Formula & Symmetry & Case & Method & Remark & Result \\
\hline
MnCl2(10-14) & - & reaction Mn(CO)* + CO(g) → Mn(CO)2* at a top Mn atom (originally bonded to 5 Cl), 1.58 nm² cell & ωB97M-V//r2SCAN+rVV10 & not checked against measurements; a state may be metastable & reaction energy of the ligand's uptake 0.41 eV \\
Ir2P & Fm-3m & - & LAK & not checked against measurements; the lattice has imaginary phonons at 295 K in one or more functionals & product ρλ of resistivity and mean free path (constant mean free path) 9.14 ×10⁻¹⁶ Ω m² \\
InGaZnO4 & P2/m & vacancy of Zn next to a vacancy of Zn, Ga and Zn ordered in rows, charge -1, spin 1/2, about C1 symmetry, nucleus: Ga with 4 O at 1.83 to 1.88 Å, 3.96 Å from the atom with the most spin & PBEsol on HSE06 geometries & the isotropic part lacks core polarization & isotropic ⁶⁹Ga hyperfine coupling a -0.79 MHz; axial ⁶⁹Ga hyperfine coupling b (A∥ = a + 2b) 0.46 MHz \\
clean Cu(111) surface & - & TaCl5 adsorbed on a full inhibitor layer of butanethiol (bound by BuSH → C4H9S* + ½ H2; 6.1 per nm²), slab cell with a surface area of 1.48 nm² & optB88-vdW//r2SCAN+rVV10 & not checked against measurements & molecular adsorption energy (negative if bound) -0.66 eV \\
SiH3N(C(CH3)(NCH3))(CH3) adsorbed on Ru/Si-terminated CsCl-type RuSi(110) & - & - & rev-vdW-DF2 & some starts fell apart, so it may be short-lived & shortest bond from adsorbate N to surface Si 1.92 Å; shortest bond from adsorbate Si to surface Ru 2.34 Å; shortest bond from adsorbate Si to surface Si 2.87 Å; shortest bond from adsorbate H to surface Ru 1.67 Å; longest C-N bond length within the adsorbate 1.47 Å; C-C bond length within the adsorbate 1.50 Å \\
isolated neutral Sr–Pt atom pair & - & for the lowest-energy unrestricted determinant found & scalar-relativistic PBE0 & unlike r2SCAN's & net number of unpaired spins (0.45 Å apart) 2 \\
Al(N(CH3)2)(Me-amd)_ad → Al(Me-amd)_ad + N(CH3)2_ad on a RhAl(110) slab with a mixed Al/Rh top layer & - & Me-amd: N,N'-dimethylacetamidinate & RPBE//rev-vdW-DF2 & this method puts whole depositions too far uphill & reaction energy (each species adsorbed separately) 0.30 eV \\
amorphous In-Ga-Zn-O (In:Ga:Zn = 2:1:3) & - & Zn atom (with a share of the trapped electrons; neighbours O at 1.94 and 2.10 Å; nearest metal Zn at 2.59 Å; 2.65 Å from the defect) at interstitial H (charge -1; as a hydroxyl; nearest metals Zn at 2.5 Å, Zn at 2.6 Å, In at 2.7 Å, In at 2.9 Å and Zn at 2.9 Å) & r²SCAN & not checked against measurements; a learned potential made the glass; it may ionize in a larger cell; metals trap two of the electrons, and in HSE06 such forms are almost never as stable as charge +1; without the cell's charged background, about 0.2 eV higher per unit of positive charge; with the core hole its sign may differ & initial-state Zn 1s binding-energy shift (relative to its element's mean in the defect-free film) 1.05 eV; initial-state Zn 1s binding-energy shift (relative to the same atom without the defect) -0.19 eV \\